DFT results

We ran ωB97M-V//ωB97X-D3(BJ) on the gas-phase dissociation ZnMe(iBu)⁺ → ZnMe + iBu⁺ (rearranged) (remark: not checked against measurements) and found that its fragmentation energy at 0 K is 1.01 eV.
When the gas-phase dissociation CaO⁺ → Ca + O⁺ is calculated with ωB97M-V//ωB97X-D3(BJ) (remark: not checked against measurements), the fragmentation energy at 0 K is 11.14 eV.
We ran ωB97M-V//ωB97X-D3(BJ) on the gas-phase dissociation Ti(vinyl)(OMe)3⁺ → Ti(OMe)3 + C2H3⁺ (remark: not checked against measurements) and found that its fragmentation energy at 0 K is 3.02 eV.
We ran ωB97M-V//ωB97X-D3(BJ) on the W(CO)2⁺ + PH3 dissociation channel of isolated W(CO)2(PH3)⁺ (remark: not checked against measurements; unsure, as CCSD(T) disagrees; a ground state's spin is unsure) and found that its fragmentation energy at 0 K is 2.08 eV.
We ran ωB97M-V//ωB97X-D3(BJ) on the gas-phase dissociation InMe2(NMe2)⁻ → InMe(NMe2) + CH3⁻ (remark: not checked against measurements) and found that its fragmentation energy at 0 K is 3.02 eV.
We ran ωB97M-V//ωB97X-D3(BJ) on the gas-phase dissociation Si(vinyl)F⁺ → SiF⁺ + C2H3 (remark: not checked against measurements) and found that its fragmentation energy at 0 K is 2.13 eV.
We ran ωB97M-V//ωB97X-D3(BJ) on the dissociation of gas-phase MnI(CO)5⁺ into Mn(CO)5⁺ and I (remark: not checked against measurements; far from the other functionals; the double hybrid and the other functionals disagree) and found that its fragmentation energy at 0 K is 1.28 eV.
We ran ωB97M-V//ωB97X-D3(BJ) on the gas-phase dissociation Si(SiMe3)Cl3⁺ → SiCl3⁺ + SiMe3 (remark: not checked against measurements) and found that its fragmentation energy at 0 K is 2.53 eV.